Calculated properties

Task: estimate the PBE0-D3(BJ) result for the gas-phase reaction HfCpEt3 → HfCpEt2 + Et.
Answer: r(Hf-C), leaving ligand, reactant geometry 2.221 Å, total bond order to the leaving ligand (Wiberg-Mayer analysis) 0.82, relaxed stretching force constant of the bond being broken 177 N/m, QTAIM charge of the leaving ligand in the reactant -0.57 e and bond snapping energy (electronic, unrelaxed fragments) 358 kJ mol⁻¹

Q: What does PBE0-D3(BJ) give for the gas-phase reaction Hf(nBu)Cl3 → HfCl3 + nBu?
A: The r(Hf-C), leaving ligand, reactant geometry is 2.161 Å, the total bond order to the leaving ligand (Wiberg-Mayer analysis) is 0.91, the relaxed stretching force constant of the bond being broken is 216 N/m, the QTAIM charge of the leaving ligand in the reactant is -0.46 e and the bond snapping energy (electronic, unrelaxed fragments) is 357 kJ mol⁻¹.

Q: What does PBE0-D3(BJ) give for the gas-phase reaction Hf(nBu)(NMe2)3 → Hf(NMe2)3 + nBu?
A: The r(Hf-C), leaving ligand, reactant geometry is 2.247 Å, the total bond order to the leaving ligand (Wiberg-Mayer analysis) is 0.77, the relaxed stretching force constant of the bond being broken is 171 N/m, the QTAIM charge of the leaving ligand in the reactant is -0.60 e and the bond snapping energy (electronic, unrelaxed fragments) is 360 kJ mol⁻¹.

Q: What does PBE0-D3(BJ) give for the gas-phase reaction HfCl4(CO) → HfCl4 + CO?
A: The r(Hf-C), leaving ligand, reactant geometry is 2.542 Å, the total bond order to the leaving ligand (Wiberg-Mayer analysis) is 0.30, the relaxed stretching force constant of the bond being broken is 40 N/m, the QTAIM charge of the leaving ligand in the reactant is 0.01 e and the bond snapping energy (electronic, unrelaxed fragments) is 46 kJ mol⁻¹.